Compound; System; Method; Mayer bond order (MBO) of the additional H–B bond linking the reactants; Hirshfeld partial charge summed over the first reactant's atoms [e]
pre-reaction complex of the gas-phase ligand exchange HfH2(CH3O)2 + BH3 → HfH3(CH3O) + BH2OCH3; singlet; ωB97X-D3(BJ); 0.74; 0.19